HSE06-D3//r2SCAN+rVV10 run on SiCl₂ adsorbed on Si(111)-(1×1)-H with monolayer H termination of the top Si atoms, undissociated, 0.87 molecules/nm² (remark: not checked against measurements) finished: adsorption energy, defined as E(adsorbate/surface) − E(surface) − E(free adsorbate) = -0.56 eV
rev-vdW-DF2//r2SCAN+rVV10 run on MoO₂Cl₂ adsorbed on a fluorinated hexagonal La₂O₃(0001) surface carrying 15.0 F atoms per nm², undissociated, 0.83 molecules/nm² (remark: not checked against measurements; one of several forms of this termination; the surface is metastable, as it has a lower form) finished: adsorption energy, defined as E(adsorbate/surface) − E(surface) − E(free adsorbate) = -0.81 eV
optB88-vdW//rev-vdW-DF2 run on atomic Cl adsorbate on the Si termination of NbSi₂(101̄2) after preadsorption of N(CH₃)₂ to a surface density of 3.9 per nm², surface cell area 1.53 nm² (remark: the same calculation in rev-vdW-DF2 missed its lab check on clean surfaces; the surface itself rearranges) finished: energy of adsorption (negative = exothermic) = -3.66 eV, adsorption energy difference from the bare surface (positive if weaker) = 0.02 eV
r2SCAN+rVV10//rev-vdW-DF2 run on AlH3(N(CH3)3) adsorbed on Al-terminated Al3Ti(110) precovered with 17.9 Ti per nm², 1.4 nm² cell (remark: the same calculation in rev-vdW-DF2 missed its lab check on clean surfaces; may include the slab's own magnetism; the program warned about an electronic state; an adsorbed state may be short-lived; it may split as it lands) finished: energy of adsorption (negative = exothermic) = -4.48 eV, adsorption energy difference from the bare surface (positive if weaker) = -2.81 eV
r2SCAN+rVV10 run on Mo(CO)6 adsorbed on bare Al(111), coverage 0.91 per nm², intact (remark: this method missed its lab check; at best metastable, as a reacted form is lower in r2SCAN+rVV10) finished: adsorption energy, defined as E(adsorbate/surface) − E(surface) − E(free adsorbate) = -0.36 eV
RPBE//rev-vdW-DF2 run on N2 adsorbed on Al-terminated NiAl(100) (remark: the same calculation in rev-vdW-DF2 missed its lab check) finished: energy of adsorption (negative = exothermic) = -0.14 eV, ΔE_form (ref. NH₃(g) and H₂(g)) = 1.47 eV
optB88-vdW//rev-vdW-DF2 run on chd adsorbed on Mo(110) precovered with 10.7 O per nm², 1.12 nm² cell, chd: 1,3-cyclohexadiene (remark: the same calculation in rev-vdW-DF2 missed its lab check on clean surfaces; the layer rearranges into a higher form than its reference, and a lower one may exist; the layer has a lower arrangement that the search missed) finished: energy of adsorption (negative = exothermic) = -1.96 eV, adsorption energy difference from the bare surface (positive if weaker) = 0.49 eV
r2SCAN+rVV10//rev-vdW-DF2 run on SiH₃N(CH₃)₂ adsorbed on (112)-oriented, Si-terminated tetragonal WSi₂ after prior adsorption of 8.0 Cl atoms/nm², surface cell area 1.24 nm² (remark: the same calculation in rev-vdW-DF2 missed its lab check on clean surfaces; the surface itself rearranges; the layer has a lower arrangement that the search missed; may include a further rebuilding of the surface) finished: energy of adsorption (negative = exothermic) = -0.42 eV
r2SCAN+rVV10 run on Zr(NEtMe)4 adsorbed on bare GaN(10-10), undissociated, 0.55 molecules/nm² (remark: not checked against measurements; partly dissociated, with a bond stretched by over 18%) finished: adsorption energy, defined as E(adsorbate/surface) − E(surface) − E(free adsorbate) = -4.70 eV
RPBE-D3//r2SCAN+rVV10 run on RuO₄/Ge(100)-(2×1)-H (one H bonded to each dimer atom), undissociated, 0.78 molecules/nm² (remark: not checked against measurements; the gap nearly closes, so it's sensitive to the cell and method; at best metastable, as a reacted form is lower in r2SCAN+rVV10) finished: adsorption energy, defined as E(adsorbate/surface) − E(surface) − E(free adsorbate) = -0.64 eV
r2SCAN+rVV10//rev-vdW-DF2 run on adsorbed MoOCl₄ on the Si-terminated (110) surface of Mo₃Si at a preadsorbed Si coverage of 8.9 atoms nm⁻², surface cell area 1.35 nm² (remark: the same calculation in rev-vdW-DF2 missed its lab check on clean surfaces; an adsorbed state may be short-lived; it may split as it lands) finished: energy of adsorption (negative = exothermic) = -2.85 eV
optB88-vdW//rev-vdW-DF2 run on adsorbed AlH₃(N(CH₃)₃) on CoAl(110) with mixed Al/Co termination and a precoverage of 3.3 CH₂CHCH₂ per nm², surface cell area 0.91 nm² (remark: the same calculation in rev-vdW-DF2 missed its lab check on clean surfaces) finished: energy of adsorption (negative = exothermic) = -2.66 eV